1. abstraction reaction Al(C$_{2}$H$_{5}$)$_{3}$ + F → Al(C$_{2}$H$_{4}$)(C$_{2}$H$_{5}$)$_{2}$ + HF in the gas phase: collision theory for hard spheres 5 Å across (remark: not checked against measurements; no saddle was found, and the real rate may be far lower; one step's saddle wasn't found in DFT; the pair may be trapped as a complex) decadic logarithm of an upper limit on the reaction rate constant in cm³ per molecule per second at 100 °C in the high-pressure limit -9.3, decadic logarithm of an upper limit on the reaction rate constant in cm³ per molecule per second at 200 °C in the high-pressure limit -9.2, decadic logarithm of an upper limit on the reaction rate constant in cm³ per molecule per second at 300 °C in the high-pressure limit -9.2, decadic logarithm of an upper limit on the reaction rate constant in cm³ per molecule per second at 400 °C in the high-pressure limit -9.1
2. protolytic ligand substitution of IrCl(CO)$_{3}$(g) with CH$_{3}$CH(CH$_{3}$)OH(g) that produces Ir(CH$_{3}$CH(CH$_{3}$)O)(CO)$_{3}$(g) and releases HCl(g): collision-limit rate theory on r2SCAN-D4//ωB97X-D3(BJ) (remark: the same calculation in ωB97M-V missed its lab check on rates; no saddle was found, and the real rate may be far lower) decadic logarithm of an upper limit on the reaction rate constant in cm³ per molecule per second at 100 °C in the high-pressure limit -21.6, decadic logarithm of an upper limit on the reaction rate constant in cm³ per molecule per second at 200 °C in the high-pressure limit -19.4, decadic logarithm of an upper limit on the reaction rate constant in cm³ per molecule per second at 300 °C in the high-pressure limit -17.9, decadic logarithm of an upper limit on the reaction rate constant in cm³ per molecule per second at 400 °C in the high-pressure limit -16.9
3. gas-phase ligand exchange between GaH(C$_{2}$H$_{5}$)$_{2}$ and AlH$_{3}$ to form GaH$_{2}$(C$_{2}$H$_{5}$) and AlH$_{2}$(C$_{2}$H$_{5}$): collision-limit rate theory on r2SCAN-D4//ωB97X-D3(BJ) (remark: not checked against measurements; no saddle was found, and the real rate may be far lower) decadic logarithm of an upper limit on the reaction rate constant in cm³ per molecule per second at 100 °C in the high-pressure limit -9.3, decadic logarithm of an upper limit on the reaction rate constant in cm³ per molecule per second at 200 °C in the high-pressure limit -9.3, decadic logarithm of an upper limit on the reaction rate constant in cm³ per molecule per second at 300 °C in the high-pressure limit -9.3, decadic logarithm of an upper limit on the reaction rate constant in cm³ per molecule per second at 400 °C in the high-pressure limit -9.2
4. gas-phase reaction HfI$_{4}$ + HCOOH → Hf(HCOO)I$_{3}$ + HI: collision-limit rate theory on CCSD(T)//ωB97X-D3(BJ) (remark: the same calculation in ωB97M-V missed its lab check on rates; no saddle was found, and the real rate may be far lower; a second search found a slower path, over a saddle) decadic logarithm of an upper limit on the reaction rate constant in cm³ per molecule per second at 100 °C in the high-pressure limit -9.5, decadic logarithm of an upper limit on the reaction rate constant in cm³ per molecule per second at 200 °C in the high-pressure limit -9.4, decadic logarithm of an upper limit on the reaction rate constant in cm³ per molecule per second at 300 °C in the high-pressure limit -9.4, decadic logarithm of an upper limit on the reaction rate constant in cm³ per molecule per second at 400 °C in the high-pressure limit -9.4
5. gas-phase ligand exchange between WH$_{3}$(O)F and BH$_{3}$ to form WH$_{4}$(O) and BH$_{2}$F: collision-limit rate theory on PBE0-D3(BJ)//ωB97X-D3(BJ) (remark: not checked against measurements; no saddle was found, and the real rate may be far lower) decadic logarithm of an upper limit on the reaction rate constant in cm³ per molecule per second at 100 °C in the high-pressure limit -14.9, decadic logarithm of an upper limit on the reaction rate constant in cm³ per molecule per second at 200 °C in the high-pressure limit -13.5, decadic logarithm of an upper limit on the reaction rate constant in cm³ per molecule per second at 300 °C in the high-pressure limit -12.6, decadic logarithm of an upper limit on the reaction rate constant in cm³ per molecule per second at 400 °C in the high-pressure limit -11.9
6. the gas-phase ligand exchange ScH2Br + AlH3 → ScH3 + AlH2Br: collision-limit rate theory on CCSD(T)//ωB97X-D3(BJ) (remark: not checked against measurements; no saddle was found, and the real rate may be far lower; the pair may be trapped as a complex) decadic logarithm of an upper limit on the reaction rate constant in cm³ per molecule per second at 100 °C in the high-pressure limit -19.9, decadic logarithm of an upper limit on the reaction rate constant in cm³ per molecule per second at 200 °C in the high-pressure limit -17.6, decadic logarithm of an upper limit on the reaction rate constant in cm³ per molecule per second at 300 °C in the high-pressure limit -16.2, decadic logarithm of an upper limit on the reaction rate constant in cm³ per molecule per second at 400 °C in the high-pressure limit -15.1
7. gas-phase ligand exchange between MoHCl$_{4}$ and AlH$_{3}$ to form MoH$_{2}$Cl$_{3}$ and AlH$_{2}$Cl: collision theory for hard spheres 5 Å across (remark: not checked against measurements; no saddle was found, and the real rate may be far lower; the pair may be trapped as a complex) decadic logarithm of an upper limit on the reaction rate constant in cm³ per molecule per second at 100 °C in the high-pressure limit -9.4, decadic logarithm of an upper limit on the reaction rate constant in cm³ per molecule per second at 200 °C in the high-pressure limit -9.3, decadic logarithm of an upper limit on the reaction rate constant in cm³ per molecule per second at 300 °C in the high-pressure limit -9.3, decadic logarithm of an upper limit on the reaction rate constant in cm³ per molecule per second at 400 °C in the high-pressure limit -9.2
8. gas-phase reaction AlH$_{2}$F + H$_{2}$ → AlH$_{3}$ + HF: collision-limit rate theory on PW6B95-D3(BJ)//ωB97X-D3(BJ) (remark: the same calculation in ωB97M-V missed its lab check on rates; no saddle was found, and the real rate may be far lower) decadic logarithm of an upper limit on the reaction rate constant in cm³ per molecule per second at 100 °C in the high-pressure limit -33.6, decadic logarithm of an upper limit on the reaction rate constant in cm³ per molecule per second at 200 °C in the high-pressure limit -28.3, decadic logarithm of an upper limit on the reaction rate constant in cm³ per molecule per second at 300 °C in the high-pressure limit -24.9, decadic logarithm of an upper limit on the reaction rate constant in cm³ per molecule per second at 400 °C in the high-pressure limit -22.5